Calculated properties

MnSrSbF (P4/nmm, no. 129), Mn 2p core level, reference: ferromagnetic MnP, in space group 62 / r2SCAN / binding energy E_B (E_VBM = 0): 639.24 eV / core-level binding energy shift: 0.54 eV / initial-state contribution to the core-level shift: -0.49 eV / final-state screening contribution to the chemical shift: 1.03 eV